r²SCAN+U run on CuO (P42/m, #84) finished: average linear thermal expansion coefficient at room temperature from r2SCAN+U in the full quasi-harmonic approximation = 7.0 ppm/°C, fraction of the positive contribution to thermal expansion canceled by modes with negative Grüneisen parameters at room temperature (r2SCAN+U) = 0.00 % [measured: CuO (C2/c): linear thermal expansion coefficient 9.3 10⁻⁶/K (293 to 873 K)]